Simulation summary

Tl₂AgRhCl₆ in Fm3̄m, No. 225 / DFT-r2SCAN / cell volume per atom: 24.8 Å³/atom
ordered YGa₀.₅Al₀.₅N₂ in C2/m, No. 12 / TASK (remark: doubtful) / electron band mass: 0.38 m_0